formula	space group	theory	remark	energy of mixing ΔE_mix (reference states: Al4PAs3 and Al4PSb3, both in space group Cm) [meV/atom]
ordered AlP0.25Sb0.5As0.25	Cm	DFT (LDA)	doubtful: it includes the strain energy of another functional's geometry	6.680